Computed values

reaction Ru(hfac)2(CO)2* → Ru(hfac)2(CO)* + CO* on Ru(0001) precovered with 3.8 NH per nm², 1.59 nm² cell, hfac: hexafluoroacetylacetonate by rev-vdW-DF2 (remark: this method missed its lab check on clean surfaces' barriers) => activation energy (E_a) relative to the adsorbed reactant state 0.08 eV, ΔE_TS relative to the clean surface (gas-phase reference for both) 0.25 eV
reaction Ru(EtCp)2* → Ru(cyclo[C(CHCH3)CHCHCHCH])(EtCp)* + H* on Al-terminated RuAl(100) precovered with 1.2 (EtCp) per nm², supercell area of 1.61 nm² by rev-vdW-DF2 (remark: this method missed its lab check on clean surfaces' barriers; the layer rearranges into a higher form than its reference, and a lower one may exist; the search may have missed a lower arrangement of the layer) => activation energy (E_a) relative to the adsorbed reactant state 1.51 eV, apparent activation energy relative to the gas-phase reactant 0.65 eV, ΔE_TS relative to the clean surface (gas-phase reference for both) 0.21 eV
the reaction AlCl2I* → AlClI* + Cl* on Al-terminated D023-ZrAl3(110) by r²SCAN+rVV10//rev-vdW-DF2 (remark: the same calculation in rev-vdW-DF2 missed its lab check) => activation energy (E_a) relative to the adsorbed reactant state 0.14 eV, apparent activation energy relative to the gas-phase reactant -2.32 eV
elementary step CH3CH(CH3)OH* + * → CH3CH(CH2)OH* + H* on Pt(111) by rev-vdW-DF2 (remark: this method missed its lab check) => activation energy (E_a) relative to the adsorbed reactant state 0.80 eV, apparent activation energy relative to the gas-phase reactant 0.06 eV
dissociation of adsorbed N2O into adsorbed NO and N on CO-precovered Rh(111) (9.9 CO per nm²), supercell area of 1.01 nm² by rev-vdW-DF2 (remark: this method missed its lab check on clean surfaces' barriers; the barrier may be too high, as the path starts above the reactants' lowest state; the barrier may be too low, as DFT didn't follow the whole path; an earlier saddle may be higher) => activation energy (E_a) relative to the adsorbed reactant state 0.78 eV, activation energy of the reverse reaction from the separately adsorbed products 1.43 eV, apparent activation energy relative to the gas-phase reactant 0.24 eV, ΔE_TS relative to the clean surface (gas-phase reference for both) 0.64 eV
CH3CCH3* → CH3CCH2* + H* on the Mo/Si-terminated (110) surface of tetragonal MoSi2 by optB88-vdW//rev-vdW-DF2 (remark: the same calculation in rev-vdW-DF2 missed its lab check) => activation energy (E_a) relative to the adsorbed reactant state 0.68 eV
the reaction CF2C(O)O* → CFC(O)O* + F* on Ir(100) by r²SCAN+rVV10//rev-vdW-DF2 (remark: the same calculation in rev-vdW-DF2 missed its lab check) => activation energy (E_a) relative to the adsorbed reactant state 0.79 eV
fragmentation Ta(CH3OH)(CH3O)3(NH)(a) → Ta(CH3O)3(NH)(a) + CH3OH(a) on (10-11)-oriented ε-TaN with nitrogen termination by rev-vdW-DF2 (remark: this method missed its lab check) => activation energy (E_a) relative to the adsorbed reactant state 0.29 eV
SiCl2(a) → SiCl(a) + Cl(a) on Si-terminated Mo3Si(110) predosed to a coverage of 14.8 N atoms/nm², supercell area of 1.35 nm² by rev-vdW-DF2 (remark: this method missed its lab check on clean surfaces' barriers; the surface itself rearranges; the layer has a lower arrangement that the search missed; may include a further rebuilding of the surface) => activation energy (E_a) relative to the adsorbed reactant state 0.69 eV
reaction Mo((CH3)3CN)2(N(CH3)2)2* → Mo((CH3)3CN)2(CH3NCH2)(N(CH3)2)* + H* on Mo(110) precovered with 2.3 (CH3)3CN per nm², supercell area of 1.75 nm² by r²SCAN+rVV10//rev-vdW-DF2 (remark: the same calculation in rev-vdW-DF2 missed its lab check on clean surfaces' barriers) => activation energy (E_a) relative to the adsorbed reactant state 0.54 eV
reaction Hdmap* → dmap* + H* on Al-terminated Ni2Al3(10-11), Hdmap: 1-dimethylamino-2-propanol, dmap: 1-dimethylamino-2-propoxide by rev-vdW-DF2 (remark: this method missed its lab check) => activation energy (E_a) relative to the adsorbed reactant state 0.22 eV, apparent activation energy relative to the gas-phase reactant -1.13 eV
elementary step CH2OH* → HCHO* + H* on the Si-terminated ZrSi2(021) surface, axes c < a < b by rev-vdW-DF2 (remark: this method missed its lab check) => activation energy (E_a) relative to the adsorbed reactant state 0.74 eV
reaction Ni(iPr-dad)2* → Ni(iPr-dad)* + iPr-dad* on Al/Ni-terminated NiAl(110) precovered with 0.6 iPr-dad per nm², 1.64 nm² cell, iPr-dad: 1,4-diisopropyl-1,4-diazabutadiene by rev-vdW-DF2 (remark: this method missed its lab check on clean surfaces' barriers; the path may rise further; only an estimate, as no saddle converged) => activation energy (E_a) relative to the adsorbed reactant state 1.19 eV
reaction Ti(CH3CH(CH2)O)(CH3CH(CH3)O)* → Ti(CH3CH(CH3)O)* + CH3CH(CH2)O* on Si/Ti-terminated Ti5Si3(0001) by r²SCAN+rVV10//rev-vdW-DF2 (remark: the same calculation in rev-vdW-DF2 missed its lab check; run without spin, with rev-vdW-DF2's change with spin added; the program warned about an electronic state) => activation energy (E_a) relative to the adsorbed reactant state 1.76 eV
the reaction SiH3CH3* → SiH2CH3* + H* on Co/Si-terminated CoSi(100) precovered with 2.6 acac per nm², 1.56 nm² cell, acac: acetylacetonate by optB88-vdW//rev-vdW-DF2 (remark: the same calculation in rev-vdW-DF2 missed its lab check on clean surfaces' barriers; the top lies below the separated reactants or products) => activation energy (E_a) relative to the adsorbed reactant state 0.14 eV, activation energy of the reverse reaction from the separately adsorbed products -0.18 eV
SiH3Cl(a) → SiH3(a) + Cl(a) on Si-terminated NiSi2(111) predosed to a coverage of 15.6 Ni atoms/nm², supercell area of 1.15 nm² by RPBE//rev-vdW-DF2 => activation energy (E_a) relative to the adsorbed reactant state 0.36 eV, activation energy of the reverse reaction from the separately adsorbed products 0.53 eV, apparent activation energy relative to the gas-phase reactant -0.53 eV
SiH2I2* → SiH2I* + I* elementary reaction on Si-terminated PtSi ((011) facet, axes b < a < c) with an Si precoverage of 15.8 per nm², supercell area of 1.58 nm² by rev-vdW-DF2 (remark: this method missed its lab check on clean surfaces' barriers; the search may have missed a lower arrangement of the layer) => activation energy (E_a) relative to the adsorbed reactant state 0.24 eV, apparent activation energy relative to the gas-phase reactant -0.39 eV
surface reaction CH2OH(a) → HCHO(a) + H(a) on the Si termination of HfSi(210) (unit cell axes b < c < a) by r²SCAN+rVV10//rev-vdW-DF2 (remark: the same calculation in rev-vdW-DF2 missed its lab check) => activation energy (E_a) relative to the adsorbed reactant state 0.66 eV
Rh(CH2CHCH2)(CO)2* → Rh(CH2CHCH2)(CO)* + CO* on the (110) face of RhAl, Al/Rh-terminated, with 2.0 CH3CH(CH2)CH3 nm⁻² preadsorbed, supercell area of 1.01 nm² by RPBE//rev-vdW-DF2 (remark: the layer rearranges into a higher form than its reference, and a lower one may exist; the top lies below the separated reactants or products) => activation energy (E_a) relative to the adsorbed reactant state -0.13 eV, apparent activation energy relative to the gas-phase reactant -0.98 eV, ΔE_TS relative to the clean surface (gas-phase reference for both) 0.29 eV
CH2OH* → CHOH* + H* on θ-CuAl2(101) (Al/Cu-terminated) by RPBE//rev-vdW-DF2 => activation energy (E_a) relative to the adsorbed reactant state 1.43 eV
surface reaction SiHCl3* → SiCl3* + H* on the (111) face of NiSi with mixed Ni–Si termination and 1.9 preadsorbed OCH(CH3)CH2N(CH3)2 per nm², 1.54 nm² cell, dmap: 1-dimethylamino-2-propoxide by rev-vdW-DF2 (remark: this method missed its lab check on clean surfaces' barriers; the layer has a lower arrangement that the search missed; the barrier may be too low, as DFT didn't follow the whole path) => activation energy (E_a) relative to the adsorbed reactant state 0.39 eV, apparent activation energy relative to the gas-phase reactant 0.00 eV
the reaction CCC* → C2* + C* on Al/Cu-terminated η2-CuAl(001) (axes b < c < a) by optB88-vdW//rev-vdW-DF2 (remark: the same calculation in rev-vdW-DF2 missed its lab check) => activation energy (E_a) relative to the adsorbed reactant state 1.10 eV
AlI3* → AlI2* + I* on Al/Ir-terminated IrAl(110) with 4.9 I per nm² already adsorbed, supercell area of 1.02 nm² by RPBE//rev-vdW-DF2 (remark: the reactant is unbound in this method, so this means little) => activation energy (E_a) relative to the adsorbed reactant state 0.54 eV
reaction Si(CH3)3(OCH(CH2N(CH3)2)(CH3))* → Si(CH3)2(OCH(CH2N(CH3)2)(CH3))* + CH3* on Ni(111) by rev-vdW-DF2 (remark: this method missed its lab check) => activation energy (E_a) relative to the adsorbed reactant state 1.77 eV, apparent activation energy relative to the gas-phase reactant 0.32 eV